Simulation summary

At the DFT (PBEsol) level, a monoclinic ZrVS₄(010) slab [Pc] (18.1 Å film) shows a specific surface energy of 0.94 J m⁻².
At the PET-OMAD-S (machine-learned potential) level, the (001) surface of orthorhombic NiGe [Pnma] (11.5 Å film) shows a specific surface energy of 1.48 J m⁻².